According to r2SCAN with HSE06 band edges, Sb on Te's site in SrGeTeO6 (P312) (remark: further charges may be stable) has a zero phonon line (electron capture at charge 0) of 3.23 eV, a relaxation energy (electron capture at charge 0) of 1.31 eV, a mean phonon energy (electron capture at charge 0) of 54 meV, a lower bound on the Huang Rhys factor (electron capture at charge 0) of 24.5, a classical barrier to nonradiative capture (electron capture at charge 0) of 0.70 eV and an emission peak if radiative (electron capture at charge 0) of 1.92 eV.